{"compound": "Ge4N4OS", "space_group": "Cm", "method": "HSE06@PBE", "calculated lowest direct band-gap energy E_dir [eV]": 4.235}
{"compound": "In3AlN3Sb", "space_group": "Pm, no. 6", "method": "DFT (PBEsol)", "formation energy from the elements [eV atom⁻¹]": -0.17}
{"compound": "BaSrZr2O6", "space_group": "P4/mmm, no. 123", "system": "biaxially strained by +1% in the (001) plane", "method": "DFT (PBEsol)", "volume per atom [Å³ per atom]": 14.6}
{"compound": "Ni4GeSi3", "space_group": "Pm", "method": "r²SCAN+rVV10", "remark": "doubtful: it includes the strain energy of another functional's geometry", "formation energy from the elements [eV atom⁻¹]": -0.42}
{"compound": "Ce2SbO2", "space_group": "I4/mmm", "system": "on the lattice of Ce2BiO2", "method": "DFT (PBEsol)", "mean nearest-neighbor separation [Å]": 2.547, "average distance from the Sb site to its 22 nearest neighbors [Å]": 3.741}
{"compound": "In4Ga3AlN8", "space_group": "Pm, no. 6", "system": "+4.5% [001]/[010] shear strain", "method": "AM05", "effective mass of electrons [mₑ]": 0.08}
{"compound": "Y3Sc4N7", "space_group": "C2/m, no. 12", "method": "PET-OMat-S+D3(BJ) (machine-learned potential)", "min. optical phonon freq. at Γ (imag. as negative) [cm⁻¹]": 131.6}
{"compound": "La2PdNiGa4", "space_group": "Amm2, no. 38", "method": "revPBE", "density of states within about 0.2 eV of the Fermi energy [states/eV per atom]": 0.685}